First-principles data

1. Zn2GeS4 [I-4], temperature: 300, bands: hse06, carriers: electrons, doping: 19: strained cells' stresses (r2SCAN) longitudinal modulus, as AMSET was given it 92 GPa
2. Cu2HgSnTe3Se [Cm]: Boltzmann equation in r2SCAN mean width of the phonons, as a share of their frequency, in r2SCAN at 300 K 3.2 %
3. RbInMo2O8 [P-3m1]: r²SCAN shear modulus 18 GPa, Young's modulus 45 GPa
4. NbI4(011) surface [Cmc21]: r2SCAN+rVV10 surface energy 0.17 J/m²